Calculated properties

| formula | symmetry | system | theory | result |
|---|---|---|---|---|
| V2CrB6 | P6/mmm | vanadium-site niobium (Nb_V), 1/12 substitution | DFT (r2SCAN) | density of states within about 0.4 eV of the Fermi level 0.373 states/eV per atom; spin polarisation near the Fermi level 1.48 %; net spin moment of the cell 9.616 μB; largest spin moment on one atom 1.977 μB |
| Sr2Pd5Au5 | Pmmm | Ag substituting for Au (12-fold site), 1 in 10 | DFT (r2SCAN) | density of states within about 0.4 eV of the Fermi level 0.400 states/eV per atom |
| Y8PtSe3S4 | R-3m | neutral B interstitial, 32-atom cell | DFT-PBEsol | density of states within about 0.4 eV of the Fermi level 0.446 states/eV per atom |
| Y4Au2MgGa | C2/m | - | DFT-PBEsol | density of states within about 0.4 eV of the Fermi level 0.930 states/eV per atom |
| TaNb2Al | P4/mmm | tantalum-site zirconium (ZrTa), 1/8 substitution | r²SCAN+rVV10 | density of states within about 0.4 eV of the Fermi level 0.667 states/eV per atom |
| Ti2Ir6B | P4/mmm | Pd substituting for Ir (13-fold site), 1 in 24 | hybrid DFT (HSE06) | density of states within about 0.4 eV of the Fermi level 0.285 states/eV per atom |
| trigonal BaSi2 | P-3m1 | - | rev-vdW-DF2 | density of states within about 0.4 eV of the Fermi level 0.264 states/eV per atom |
| YTe2 | P4/nmm | neutral Te vacancy (5-fold site), 24-atom cell | r²SCAN+rVV10 | density of states within about 0.4 eV of the Fermi level 0.333 states/eV per atom |
| Sc4AuZnGa2 | R-3m | - | hybrid DFT (HSE06) | density of states within about 0.4 eV of the Fermi level 0.442 states/eV per atom |
| ScCuIn | P63/mmc | neutral missing copper atom (VCu), 36-atom simulation cell | DFT-PBEsol | density of states within about 0.4 eV of the Fermi level 0.710 states/eV per atom |
| VNi | P4/nmm | Ag substituting for Ni, 1 in 16 | AM05 | density of states within about 0.4 eV of the Fermi level 1.006 states/eV per atom |
| Ta3Mo2 | I4/mmm | neutral hydrogen in an interstitial position (H_i), 25-atom simulation cell | DFT-PBEsol | density of states within about 0.4 eV of the Fermi level 0.776 states/eV per atom |